DFT results

Sc-Ni-Zn compound ScNiZn in Cmcm, no. 63, (041) surface, NM calculation by r²SCAN -> workfunction 3.59 eV
Mn2VO5 (manganese vanadium oxide) in Pnma, no. 62, (001) surface by r²SCAN+rVV10 -> workfunction 5.23 eV
HfMnSi in Pnma, (013) surface by r²SCAN -> workfunction 4.09 eV
Nb6Si5 (niobium silicide) in Ibam, no. 72, (170) surface by r²SCAN -> workfunction 4.23 eV
Fe13Ge2 (iron germanide) in P-1, no. 2, (012) surface by r²SCAN -> workfunction 4.34 eV
half-Heusler PdMgSb(100) surface by r²SCAN -> workfunction 4.30 eV
La3In4Ge in I4/mcm, (310) surface by r²SCAN+rVV10 -> workfunction 3.55 eV
Ta3Ge2 in P4/mbm, (201) surface by GGA-PBEsol -> workfunction 4.52 eV
NdNi2Sb2 in I4/mmm, (105) surface, no spin by r²SCAN -> workfunction 3.55 eV
isoferroplatinum (Pt3Fe), (111) surface by r²SCAN -> workfunction 5.31 eV
TiGeSi in Cmcm, (131) surface by r²SCAN -> workfunction 4.50 eV
Ti-V-Mo compound Ti3VMo in P21/m, no. 11, (010) surface by r²SCAN -> workfunction 4.47 eV
PrNiSi2 (praseodymium nickel silicide) in Cmcm, no. 63, (001) surface, NM calculation by r²SCAN -> workfunction 3.88 eV
Ac-Cu compound AcCu3 in P63/mmc, no. 194, (30-31) surface by r²SCAN -> workfunction 3.11 eV
Fe5Co6Ge (iron cobalt germanide) in Immm, no. 71, (123) surface by r²SCAN -> workfunction 4.84 eV
AgV2O6 (silver vanadium oxide) in P-1, no. 2, (012) surface by r²SCAN -> workfunction 7.01 eV
U2Pt3Al in C2/m, (10-1) surface by r²SCAN -> workfunction 3.44 eV
A15 V3Sb in Pm-3n, (310) surface by r²SCAN -> workfunction 4.02 eV
Nb6IrAu in Pm-3, (201) surface by r²SCAN -> workfunction 4.06 eV
WMoB (tungsten molybdenum boride) in Fmmm, no. 69, (131) surface by r²SCAN -> workfunction 4.74 eV
La4Sb2O(112) surface in I4/mmm, no. 139 by r²SCAN+rVV10 -> workfunction 3.02 eV
Ca12Ag5In in Immm, (100) surface by r²SCAN -> workfunction 2.72 eV
Y-Co-Ni compound YCoNi in Imma, no. 74, (101) surface by r²SCAN -> workfunction 2.90 eV
Lu-Fe-Co compound LuFe2Co in R-3m, no. 166, (10-11) surface by r²SCAN -> workfunction 3.29 eV